First-principles data

Q: What does DFT-PBEsol give for Al3InP2As2 (Amm2, No. 38) (+3.6% strain along [100], no Poisson relaxation)?
A: The E(ε) − E(0) is 11.62 meV atom⁻¹ and the uniaxial tensile stress (negative in compression) is 4.438 GPa.